compound; case; theory; remark; Al 2p binding energy shift relative to defect-free bulk in the initial-state approximation (single atom 2.7 Å from the defect centre) [eV]; Al 2p binding energy shift relative to defect-free bulk in the initial-state approximation (single atom 2.9 Å from the defect centre) [eV]; initial-state ΔE_B(Al 2p), defective minus perfect crystal, for a single atom 3.0 Å from the defect centre (lower signed value of 2 site types there) [eV]; initial-state Al 2p core-level binding energy shift relative to the pristine crystal for an atom 3.0 Å from the defect center (higher value of 2 inequivalent site types at that distance) [eV]; Al 2p binding energy shift relative to defect-free bulk in the initial-state approximation (single atom 3.3 Å from the defect centre) [eV]; Al 2p binding energy shift relative to defect-free bulk in the initial-state approximation (single atom 4.0 Å from the defect centre) [eV]
corundum (Al2O3); carbon substitutional on aluminum next to an oxygen self-interstitial, q = +1; DFT (r2SCAN); such values missed their lab check, which had only other elements; 0.62; 0.49; -0.18; 0.64; 0.44; 0.81